Task: estimate the PBE+D3(BJ) result for S substituting for Se (site 1 of 3) in As2Se3 [C2/m] (1 in 18).
Answer: unit-cell edge length a 13.21 angstrom, lattice constant b 3.730 angstrom, cell parameter along the c axis 9.276 angstrom, mean dopant–neighbour distance over the 3 closest atoms 2.507 angstrom and change in cell volume per atom -0.625 %